{"compound": "D88 Ti5Si3", "method": "PBE+D3", "spin magnetic moment of Ti [μ_B]": 0.00}
{"compound": "NiTi austenite", "method": "LDA", "spin magnetic moment of Ti [μ_B]": 0.00, "spin magnetic moment of Ni [μ_B]": 0.00}
{"compound": "C14 TiCr2", "space_group": "P63/mmc", "method": "r2SCANh", "spin magnetic moment of Ti [μ_B]": 0.20, "spin magnetic moment of Cr [μ_B]": 1.38}
{"compound": "CdI2-type TiCl2", "space_group": "P-3m1, #164", "method": "HSE06", "spin magnetic moment of Ti [μ_B]": 1.53}
{"compound": "CsCl-type FeTi", "method": "r2SCAN-L", "spin magnetic moment of Ti [μ_B]": 0.00, "spin magnetic moment of Fe [μ_B]": 0.00}
{"compound": "perovskite YTiO3", "space_group": "Pnma", "method": "RPBE", "spin magnetic moment of Ti [μ_B]": 0.65, "observed": "ordered moment = 0.77 μB (powder, for Ti, low temperature, neutron diffraction)"}
{"compound": "TiOCl", "space_group": "Pmmn, #59", "method": "rev-vdW-DF2", "spin magnetic moment of Ti [μ_B]": 0.00}
{"compound": "Mn2Ti Laves phase", "method": "PBE", "spin magnetic moment of Ti [μ_B]": 0.00, "spin magnetic moment of Mn [μ_B]": 0.00}
{"compound": "Ti4O7", "space_group": "P-1, #2", "method": "MS2", "spin magnetic moment of Ti [μ_B]": 0.34}
{"compound": "B19 PdTi", "space_group": "Pmma, #51", "method": "vdW-DF-cx", "spin magnetic moment of Ti [μ_B]": 0.00}
{"compound": "rhombohedral TiF3", "space_group": "R-3c, #167", "method": "PBE0", "spin magnetic moment of Ti [μ_B]": 0.71}
{"compound": "Heusler InTiPd2", "method": "PBEsol", "spin magnetic moment of Ti [μ_B]": 0.00}
{"compound": "B19 PtTi", "space_group": "Pmma, #51", "method": "vdW-DF2", "spin magnetic moment of Ti [μ_B]": 0.00}
{"compound": "A15 Ti3Ir", "space_group": "Pm-3n", "method": "LDA", "spin magnetic moment of Ti [μ_B]": 0.00}
{"compound": "TiBr2", "space_group": "P-3m1", "method": "HSEsol", "spin magnetic moment of Ti [μ_B]": 1.55}
{"compound": "spinel Ti2LiO4", "method": "r2SCAN", "spin magnetic moment of Ti [μ_B]": 0.22}
{"compound": "TiCoSn", "space_group": "F-43m", "method": "r2SCAN+D4", "spin magnetic moment of Ti [μ_B]": 0.00, "spin magnetic moment of Co [μ_B]": 0.98}
{"compound": "half-Heusler TiCoSb", "space_group": "F-43m", "method": "r2SCAN+D4", "spin magnetic moment of Ti [μ_B]": 0.00, "spin magnetic moment of Co [μ_B]": 0.00}
{"compound": "Ti2Na2Sb2O", "space_group": "I4/mmm, #139", "method": "revTPSS", "spin magnetic moment of Ti [μ_B]": 0.14}
{"compound": "eta-Ni2Ti4O", "method": "r2SCAN+D3", "spin magnetic moment of Ti [μ_B]": 0.39, "spin magnetic moment of Ni [μ_B]": 0.35}
{"compound": "half-Heusler NiTiSb", "method": "PBEsol", "spin magnetic moment of Ti [μ_B]": 0.00}
{"compound": "γ-AlTi", "method": "r2SCAN+D4", "spin magnetic moment of Ti [μ_B]": 0.32}
{"compound": "Ti2Na2As2O", "space_group": "I4/mmm, #139", "method": "MS2", "spin magnetic moment of Ti [μ_B]": 0.45}
{"compound": "Ti5Ge3", "space_group": "P63/mcm, #193", "method": "PBE+D3", "spin magnetic moment of Ti [μ_B]": 0.00}
{"compound": "B2 TiCo", "space_group": "Pm-3m", "method": "OFR2", "spin magnetic moment of Ti [μ_B]": 0.09, "spin magnetic moment of Co [μ_B]": 1.12}
{"compound": "beta-AuTi3", "method": "PBE", "spin magnetic moment of Ti [μ_B]": 0.00}
{"compound": "tistarite (Ti2O3)", "method": "revTPSS", "spin magnetic moment of Ti [μ_B]": 0.00}
{"compound": "Au2Ti", "space_group": "I4/mmm, #139", "method": "HSEsol", "spin magnetic moment of Ti [μ_B]": 0.71}